First-principles data

r²SCAN+U gives SrMn(SeO₃)₂ [P2₁/c] a formation energy of -1.80 eV atom⁻¹.
r²SCAN+U gives MnCrO₄ [Cmcm] a bulk elastic modulus of 63 GPa.
r²SCAN+rVV10 predicts that a (0 0 1)-oriented K₂Cr₃Te₆ surface [C2/m] has a work function of 1.61 eV.
rev-vdW-DF2 predicts that GeSiTe₃ [P3̄1m] has a density ρ of 5.56 g cm⁻³, an energy relative to competing phases of -2 meV atom⁻¹ and a D(E_F) of 0.50 per eV per atom.
r2SCAN meta-GGA gives a (112̄2)-oriented Zr₆ON surface [P3̄1c] a work function of 3.69 eV.
r2SCAN meta-GGA gives Ca₃MgSe₄ [Cmmm] a bulk elastic modulus of 55 GPa.
the Boltzmann equation for a metal (r²SCAN, scaled by Ziman's formula, with PBEsol's spin-orbit correction) predicts that Hf₈N₅ [P4̄m2] has a ρ_ph(77 K) from Ziman's formula (r2SCAN, with any SOC correction) of 10.03 μΩ·cm.
perturbation theory (r²SCAN) predicts that wurtzite GaP [P6₃mc] has a high-frequency dielectric constant used as input to AMSET of 9.2.
Boltzmann equation in r²SCAN+rVV10 predicts that Sr2GeSe4 [Ama2] has a r2SCAN BTE coherent share of κ_lat at 300 K of 27.00 %, a ratio of largest to smallest principal lattice thermal conductivity at 300 K from the phonon Boltzmann equation at the r²SCAN level of 1.08, a lattice contribution to the thermal conductivity along the least conducting axis at 300 K, calculated by solving the BTE with the r²SCAN functional of 0.59 W/mK, a mean fractional phonon linewidth at T = 300 K from r²SCAN Boltzmann transport calculations of 3.50 % and a κ_l,avg (300 K, phonon BTE, r2SCAN) of 0.61 W/mK.
r2SCAN meta-GGA gives a (1 1 1)-oriented Sc₂GeP surface [Cmcm] a surface energy of 0.91 J m-2.
strained cells' stresses (r²SCAN+rVV10) gives Cu₃TaTe₂Se₂ [Cmm2] a longitudinal elastic modulus (AMSET input) of 74 GPa.
r2SCAN meta-GGA gives CaZr(AsO4)2 [I-4m2] a G of 66 GPa and a Young's modulus (Y) of 173 GPa.
a learned potential, harmonic, on a structure that the potential relaxed and DFT didn't gives AuAlSiO₄ [R3c] a lowest Γ-point optical phonon frequency from a machine-learned potential (negative if imaginary) of 34 1/cm, a highest Γ-point phonon frequency without LO-TO splitting (machine-learning potential) of 1137 1/cm, a lowest cell-doubling zone-boundary phonon frequency (MLIP, imaginary modes shown as negative) of 29 1/cm, a most negative phonon frequency (MLIP, 0 if no imaginary modes) of 0 1/cm, a maximum phonon frequency (machine-learning potential) of 1144 1/cm and an average phonon frequency from a machine-learning interatomic potential of 454 1/cm.
r2SCAN meta-GGA predicts that CaMnC [P4/nmm] has a total magnetic moment per atom of 0.00 μB per atom.
r2SCAN meta-GGA gives Ba₄Ga₄SnSe₁₂ [P4̄2₁c] an ε_∞ (r2SCAN) of 6.00.
strained cells' stresses (r²SCAN+rVV10) predicts that Sr₂CuGaO₃S [P4/nmm] has a longitudinal elastic modulus (AMSET input) of 190 GPa.
r²SCAN with independent particles and HSE06's gap, at long wavelengths gives In4Se3 [Pnnm] a zero-frequency birefringence at the independent-particle level of 0.574 and an index of refraction n(λ → ∞) at the independent-particle level of 3.51.
HSE06 hybrid DFT gives ScInO₃ [P6₃cm] a computed band gap E_g of 3.51 eV.
r2SCAN meta-GGA predicts that InGeCl₃ [R3c] has a G of 2 GPa and a Young's modulus (Y) of 5 GPa.
AMSET (on HSE06's bands) predicts that SiSe [Pnma] (wavelength: 940, thickness: 600, diameter: 5, bias: 1.2, gap: HSE06, bands: hse06) has an electron drift mobility in the photodiode of 61.8 cm²/(V s) and a μ_p in the photodiode of 26.6 cm²/(V s).
r²SCAN with independent particles and HSE06's gap gives Rb₂Sb₄S₇ [P1̄] a spread of the absorption onset energy E_onset between polarisations of 0.11 eV, an IPA optical dielectric constant of 6.72, a photovoltaic efficiency limit for an absorber thickness of 500 nm of 7.5 % and an optical absorption coefficient α at 589 nm of 0.00 per μm.
r²SCAN+D3, from the elastic constants predicts that chalcopyrite CuAlS₂ has a polycrystalline P-wave velocity V_P of 6.34 km/s, a polycrystalline transverse sound velocity of 3.28 km/s and a Debye temperature (T_D) derived from the elastic tensor of 412 K.
r²SCAN+rVV10 gives Ba₈AgGa₂ [C2/m] a formation energy of -0.23 eV atom⁻¹.
r²SCANh gives MgHgO₂ [R3̄m] (remark: without LO-TO splitting) a highest optical phonon frequency at Γ of 699 1/cm.